DFT results

Compound  System  Method  Remark  E(substitutional Al) − E(most stable Al state there) [eV]  Relative energy of the substitutional Al–vacancy pair on Cu sites, referenced to the most stable Al state there [eV]
intragranular diffusion of Al in bulk Cu  -  DFT-PBEsol  the same calculation in r2SCAN missed its lab check  0.00  1.20
Al diffusion along the coincidence interface of Cu(111) with N-terminated WC-type TaN(0001)  surface cell ratio 4:3, misorientation 30°, ε1 = -0.6% and ε2 = -0.6% in TaN  DFT (r2SCAN)  this method missed its lab check; an idealized interface  0.00  0.19